Calculated properties

Compound, Case, Method, Remark, Result
the aqueous oxidation of the Ge-Sn bond of GeF3-SnH3 (a cluster model of GeSn) by HO2⁻, "3 further explicit waters, etchant at 1 mol/L, multistep oxidation", r²SCAN-D4/SMD//B3LYP-D4, "this method missed its lab check; the change with temperature is unreliable; another path, with a much lower barrier, may be taken instead; a lower path may exist", log10 of the reaction rate per bond in 1/s from the Eyring equation at 80 °C with 1 M etchant 3.1
Ge–Si bond oxidation by aqueous H2O2/HF in the Ge(OH)3-SiH3 cluster model of SiGe, "3 further explicit waters, etchant at 1 mol/L, its parts already together, multistep oxidation", ωB97M-V/C-PCM//B3LYP-D4, this method missed its lab check; the change with temperature is unreliable; ωB97M-V's barriers for Ge and SiGe are far above those from measured etch rates, lg(k/s⁻¹) per bond from Eyring theory at 80 °C and c(preassociated etchant) = 1 mol/L -0.2
Ge–O bond cleavage in Ge(OH)3-OSiH3 (a cluster model of SiGe oxide) by H3PO4 in aqueous solution, "no further explicit waters, etchant at 1 mol/L, associative path", ωB97M-V/C-PCM//B3LYP-D4, this method missed its lab check; the change with temperature is unreliable, log10 of the reaction rate per bond in 1/s from the Eyring equation at 80 °C with 1 M etchant 6.0; log10 of the reaction rate per bond in 1/s from the Eyring equation at 160 °C with 1 M etchant 5.6
the aqueous cleavage of the Ge-O bond of Ge(OH)3-OGe(OH)3 (a cluster model of GeO2) by H3PO4, "6 further explicit waters, etchant at 1 mol/L, associative path", r²SCAN-D4/SMD//B3LYP-D4, "this method missed its lab check; the change with temperature is unreliable; B3LYP-D4 and ωB97M-V disagree, so the saddle may be misplaced", log10 of the reaction rate per bond in 1/s from the Eyring equation at 80 °C with 1 M etchant 5.9; log10 of the reaction rate per bond in 1/s from the Eyring equation at 160 °C with 1 M etchant 4.7
"Si-O hydrolysis in Si(OH)3-OSi(NH2)3 (SiON cluster model, aqueous, H3PO4-assisted)", "3 further explicit waters, etchant at 1 mol/L, associative path", r²SCAN-D4/SMD//B3LYP-D4, this method missed its lab check; the change with temperature is unreliable, log10 of the reaction rate per bond in 1/s from the Eyring equation at 80 °C with 1 M etchant 0.1; log10 of the reaction rate per bond in 1/s from the Eyring equation at 160 °C with 1 M etchant 2.4
the aqueous oxidation of the Ge-H bond of GeH3-H by peracetic acid with HF, "3 further explicit waters, etchant at 1 mol/L, its parts already together, one-step oxidation", r²SCAN-D4/SMD//B3LYP-D4, "this method missed its lab check; the change with temperature is unreliable; B3LYP-D4 and ωB97M-V disagree, so the saddle may be misplaced; ωB97M-V's barriers for Ge and SiGe are far above those from measured etch rates", lg(k/s⁻¹) per bond from Eyring theory at 80 °C and c(preassociated etchant) = 1 mol/L 1.4
HF-mediated Ge–Si bond scission in the SiGe model cluster GeH2(SiH3)-SiH3 in water, "no further explicit waters, etchant at 1 mol/L, direct path with no adduct", PBE0-D3(BJ)/SMD//B3LYP-D4, this method missed its lab check; the change with temperature is unreliable; ωB97M-V's barriers for Ge and SiGe are far above those from measured etch rates, log10 of the reaction rate per bond in 1/s from the Eyring equation at 80 °C with 1 M etchant -17.2
reaction of H3O⁺(aq) with the Y2O3 model cluster Y(OH)F(H2O)-OY(OH)2(H2O) that hydrolyzes the Y–O bond, "3 further explicit waters, etchant at 1 mol/L, hydrolysis", PBE0-D3(BJ)/SMD//B3LYP-D4, "this method missed its lab check; the change with temperature is unreliable; the metal has fewer neighbors than in many solids, so may react far more easily than its film; the metal may hold too few waters; ωB97M-V's barriers on metals are below measured ones; forms with a further bridge, which can be much lower, were left out", log10 of the reaction rate per bond in 1/s from the Eyring equation at 80 °C with 1 M etchant 6.6; log10 of the reaction rate per bond in 1/s from the Eyring equation at 160 °C with 1 M etchant 7.5
"aqueous-phase reaction of HF, aided by H3O⁺, with the silicon nitride model compound Si(NH2)3-NHSi(OH)3 to break the Si–N bond", "3 further explicit waters, etchant at 1 mol/L, its parts already together, associative path", LC-ωPBE-D3(BJ)/SMD//B3LYP-D4, "this method missed its lab check; the change with temperature is unreliable; probably overstates the barrier, as another protonated group would leave first; ωB97M-V's Si-N barriers are far below those from measured etch rates", lg(k/s⁻¹) per bond from Eyring theory at 80 °C and c(preassociated etchant) = 1 mol/L 4.4
"aqueous Si(SiH3)3-H + HF2⁻ reaction (Si-H cleavage, Si cluster model)", "1 further explicit water, etchant at 1 mol/L, associative path", DLPNO-CCSD(T)/CBS//B3LYP-D4 plus ωB97M-V/SMD solvation, "this method missed its lab check; the change with temperature is unreliable; rough, as its top isn't a saddle; with so few waters the barrier may be far off", log10 of the reaction rate per bond in 1/s from the Eyring equation at 80 °C with 1 M etchant -3.4
"aqueous reaction Si(NHSiH3)2(NH2)-NHSiH3 + F⁻ + NH4⁺ (Si–N cleavage, silicon nitride cluster model)", "3 further explicit waters, etchant at 1 mol/L, its parts already together, associative path", ωB97M-V/C-PCM//B3LYP-D4, "this method missed its lab check; the change with temperature is unreliable; probably overstates the barrier, as another protonated group would leave first; ωB97M-V's Si-N barriers are far below those from measured etch rates", lg(k/s⁻¹) per bond from Eyring theory at 80 °C and c(preassociated etchant) = 1 mol/L 3.1
the aqueous cleavage of the Ta-O bond of TaO(OH)2-OTaO(OH)2 (a cluster model of Ta2O5) by two HF, "3 further explicit waters, etchant at 1 mol/L, its parts already together, a path on which the metal first binds the new group", LC-ωPBE-D3(BJ)/SMD//B3LYP-D4, "this method missed its lab check; the change with temperature is unreliable; rough, as its top isn't a saddle; the metal has fewer neighbors than in many solids, so may react far more easily than its film; the metal may hold too few waters; ωB97M-V's barriers on metals are below measured ones; forms with a further bridge, which can be much lower, were left out", lg(k/s⁻¹) per bond from Eyring theory at 80 °C and c(preassociated etchant) = 1 mol/L 2.4
cleavage of the W–O bond by aqueous OH⁻ in the WO2(OH)-OWO2OH cluster model of WO3, "3 further explicit waters, etchant at 1 mol/L, hydrolysis", LC-ωPBE-D3(BJ)/SMD//B3LYP-D4, "this method missed its lab check; the change with temperature is unreliable; the vibrations don't confirm a saddle; the metal has fewer neighbors than in many solids, so may react far more easily than its film; the metal may hold too few waters; ωB97M-V's barriers on metals are below measured ones; forms with a further bridge, which can be much lower, were left out", log10 of the reaction rate per bond in 1/s from the Eyring equation at 80 °C with 1 M etchant 7.4
aqueous oxidation of the Si-Si bond of SiH(OSiH3)2-SiH3 (a cluster model of silicon's native oxide) by H2SO5, "3 further explicit waters, etchant at 1 mol/L, its parts already together, one-step oxidation", LC-ωPBE-D3(BJ)/SMD//B3LYP-D4, this method missed its lab check; the change with temperature is unreliable, lg(k/s⁻¹) per bond from Eyring theory at 80 °C and c(preassociated etchant) = 1 mol/L -3.0; lg(k/s⁻¹) per bond from Eyring theory at 130 °C and c(preassociated etchant) = 1 mol/L -2.2
aqueous-phase rupture of the Si-H bond of Si(OSiH3)2(SiH3)-H (Si native oxide cluster) by OH⁻ accompanied by N(CH3)4⁺, "3 further explicit waters, etchant at 1 mol/L, its parts already together, associative path", PBE0-D3(BJ)/SMD//B3LYP-D4, this method missed its lab check; the change with temperature is unreliable, lg(k/s⁻¹) per bond from Eyring theory at 80 °C and c(preassociated etchant) = 1 mol/L 6.1
breaking of the Zr-O bond of Zr(OSiH3)2(OH)-OSiH3 by water in aqueous solution (a model cluster for zirconium silicate), "3 further explicit waters, in pure water, hydrolysis", ωB97M-V/C-PCM//B3LYP-D4, "this method missed its lab check; the change with temperature is unreliable; the metal has fewer neighbors than in many solids, so may react far more easily than its film; the metal may hold too few waters; ωB97M-V's barriers on metals are below measured ones; forms with a further bridge, which can be much lower, were left out", common logarithm of the transition-state theory (TST) rate per bond per second in pure water at 80 °C 2.9; common logarithm of the transition-state theory (TST) rate per bond per second in pure water at 160 °C 4.6
breaking of the silicon-silicon bond in SiH(SiH3)2-SiH3 (a molecular model of silicon) by the HF2⁻ ion in water, "4 further explicit waters, etchant at 1 mol/L, associative path", PBE0-D3(BJ)/SMD//B3LYP-D4, this method missed its lab check; the change with temperature is unreliable, log10 of the reaction rate per bond in 1/s from the Eyring equation at 80 °C with 1 M etchant -7.6
"aqueous cleavage of the Si-C bond of SiF3-CH=CH2 (a cluster model of a low-k film, as made or after a plasma) by HF", "3 further explicit waters, etchant at 1 mol/L, associative path", DLPNO-CCSD(T)/CBS//B3LYP-D4 plus ωB97M-V/SMD solvation, this method missed its lab check; the change with temperature is unreliable, log10 of the reaction rate per bond in 1/s from the Eyring equation at 80 °C with 1 M etchant -6.2
the aqueous oxidation of the Si-H bond of SiH3-H by H2SO5, "3 further explicit waters, etchant at 1 mol/L, its parts already together, one-step oxidation", DLPNO-CCSD(T)/CBS//B3LYP-D4 plus ωB97M-V/SMD solvation, "this method missed its lab check; the change with temperature is unreliable; B3LYP-D4 and ωB97M-V disagree, so the saddle may be misplaced", lg(k/s⁻¹) per bond from Eyring theory at 80 °C and c(preassociated etchant) = 1 mol/L -6.9; lg(k/s⁻¹) per bond from Eyring theory at 130 °C and c(preassociated etchant) = 1 mol/L -5.2
"Sn-O bond breaking by H2O, with assistance from NH3, in the water-solvated Sn(OH)3-OSn(OH)3 cluster model of SnO2", "3 further explicit waters, etchant at 1 mol/L, hydrolysis", PBE0-D3(BJ)/SMD//B3LYP-D4, "this method missed its lab check; the change with temperature is unreliable; the metal has fewer neighbors than in many solids, so may react far more easily than its film; the metal may hold too few waters; ωB97M-V's barriers on metals are below measured ones; forms with a further bridge, which can be much lower, were left out", log10 of the reaction rate per bond in 1/s from the Eyring equation at 80 °C with 1 M etchant 6.2
"aqueous cleavage of the Si-Si bond of Si(OH)-Si at a corner of a ten-atom cage cut from silicon and capped with H, as on a (111) face (a cluster model of silicon) by water (helped by H3PO4)", "3 further explicit waters, etchant at 1 mol/L, associative path", r²SCAN-D4/SMD//B3LYP-D4, this method missed its lab check; the change with temperature is unreliable, log10 of the reaction rate per bond in 1/s from the Eyring equation at 80 °C with 1 M etchant -2.7; log10 of the reaction rate per bond in 1/s from the Eyring equation at 160 °C with 1 M etchant -1.7
the aqueous cleavage of the Si-Sb bond of SiH2(OH)-SbH2 (a cluster model of antimony-doped silicon) by OH⁻ with N(CH3)4⁺, "3 further explicit waters, etchant at 1 mol/L, its parts already together, direct path with no adduct", r²SCAN-D4/SMD//B3LYP-D4, this method missed its lab check; the change with temperature is unreliable, lg(k/s⁻¹) per bond from Eyring theory at 80 °C and c(preassociated etchant) = 1 mol/L 4.8
the aqueous cleavage of the Si-Si bond of SiH2F-SiH3 (a cluster model of silicon) by HF2⁻ with NH4⁺, "3 further explicit waters, etchant at 1 mol/L, its parts already together, associative path", LC-ωPBE-D3(BJ)/SMD//B3LYP-D4, this method missed its lab check; the change with temperature is unreliable, lg(k/s⁻¹) per bond from Eyring theory at 80 °C and c(preassociated etchant) = 1 mol/L -1.6
aqueous cleavage of the Hf-O bond of Hf(OH)3-OZr(OH)3 (a cluster model of doped or mixed HfO2) by acid hydrolysis with H3O⁺, "3 further explicit waters, etchant at 1 mol/L, hydrolysis", PBE0-D3(BJ)/SMD//B3LYP-D4, "this method missed its lab check; the change with temperature is unreliable; a lower path may exist; the metal has fewer neighbors than in many solids, so may react far more easily than its film; the metal may hold too few waters; ωB97M-V's barriers on metals are below measured ones; forms with a further bridge, which can be much lower, were left out", log10 of the reaction rate per bond in 1/s from the Eyring equation at 80 °C with 1 M etchant 4.1; log10 of the reaction rate per bond in 1/s from the Eyring equation at 160 °C with 1 M etchant 5.4
breaking of the Y-O bond of Y(OH)2(H2O)-OSi(OH)3 by water in aqueous solution (a model cluster for yttrium silicate), "3 further explicit waters, in pure water, hydrolysis", PBE0-D3(BJ)/SMD//B3LYP-D4, "this method missed its lab check; the change with temperature is unreliable; the metal has fewer neighbors than in many solids, so may react far more easily than its film; the metal may hold too few waters; ωB97M-V's barriers on metals are below measured ones; forms with a further bridge, which can be much lower, were left out", common logarithm of the transition-state theory (TST) rate per bond per second in pure water at 80 °C 8.4; common logarithm of the transition-state theory (TST) rate per bond per second in pure water at 160 °C 9.2
cleavage of the Ti–O bond by aqueous OH⁻ in the Ti(OH)F2-OTi(OH)3 cluster model of TiO2, "3 further explicit waters, etchant at 1 mol/L, hydrolysis", r²SCAN-D4/SMD//B3LYP-D4, "this method missed its lab check; the change with temperature is unreliable; the metal has fewer neighbors than in many solids, so may react far more easily than its film; the metal may hold too few waters; ωB97M-V's barriers on metals are below measured ones; forms with a further bridge, which can be much lower, were left out", log10 of the reaction rate per bond in 1/s from the Eyring equation at 80 °C with 1 M etchant 6.3
the aqueous cleavage of the Si-N bond of Si(OH)F2-NHSiH3 (a cluster model of silicon nitride) by H3PO4 with H3O⁺, "3 further explicit waters, etchant at 1 mol/L, its parts already together, associative path", ωB97M-V/C-PCM//B3LYP-D4, this method missed its lab check; the change with temperature is unreliable; ωB97M-V's Si-N barriers are far below those from measured etch rates, lg(k/s⁻¹) per bond from Eyring theory at 80 °C and c(preassociated etchant) = 1 mol/L 1.3; lg(k/s⁻¹) per bond from Eyring theory at 160 °C and c(preassociated etchant) = 1 mol/L 1.3
SiH2(SiH3)-H cluster (silicon model) with its Si-H bond oxidized by peracetic acid and HF in aqueous solution, "3 further explicit waters, etchant at 1 mol/L, its parts already together, one-step oxidation", PBE0-D3(BJ)/SMD//B3LYP-D4, this method missed its lab check; the change with temperature is unreliable; another saddle is lower in this method, lg(k/s⁻¹) per bond from Eyring theory at 80 °C and c(preassociated etchant) = 1 mol/L -6.8
"H2O2/HF oxidation of the Ge-Ge bond in Ge(GeH3)3-GeH3, a cluster model of germanium, in water", "3 further explicit waters, etchant at 1 mol/L, its parts already together, one-step oxidation", PBE0-D3(BJ)/SMD//B3LYP-D4, "this method missed its lab check; the change with temperature is unreliable; B3LYP-D4 and ωB97M-V disagree, so the saddle may be misplaced; ωB97M-V's barriers for Ge and SiGe are far above those from measured etch rates", lg(k/s⁻¹) per bond from Eyring theory at 80 °C and c(preassociated etchant) = 1 mol/L -9.6
the aqueous oxidation of the Si-Si bond of Si(SiH3)(OH)2-SiH3 (a cluster model of silicon) by HO2⁻, "no further explicit waters, etchant at 1 mol/L, multistep oxidation", r²SCAN-D4/SMD//B3LYP-D4, this method missed its lab check; the change with temperature is unreliable; with so few waters the barrier may be far off, log10 of the reaction rate per bond in 1/s from the Eyring equation at 80 °C with 1 M etchant 8.1
Y-O bond breaking by HF(aq) plus H3O⁺(aq) in Y2O3 modeled as an YF2(H2O)-OY(OH)2(H2O) cluster, "3 further explicit waters, etchant at 1 mol/L, its parts already together, a path on which the metal first binds the new group", PBE0-D3(BJ)/SMD//B3LYP-D4, "this method missed its lab check; the change with temperature is unreliable; the metal has fewer neighbors than in many solids, so may react far more easily than its film; the metal may hold too few waters; ωB97M-V's barriers on metals are below measured ones; forms with a further bridge, which can be much lower, were left out", lg(k/s⁻¹) per bond from Eyring theory at 80 °C and c(preassociated etchant) = 1 mol/L 7.1
aqueous Si-N acid hydrolysis of Si(OH)3-NHSi(NH2)3 (SiN cluster model) with H3O⁺, "3 further explicit waters, etchant at 1 mol/L, associative path", r²SCAN-D4/SMD//B3LYP-D4, this method missed its lab check; the change with temperature is unreliable; ωB97M-V's Si-N barriers are far below those from measured etch rates, log10 of the reaction rate per bond in 1/s from the Eyring equation at 80 °C with 1 M etchant 4.6; log10 of the reaction rate per bond in 1/s from the Eyring equation at 160 °C with 1 M etchant 6.0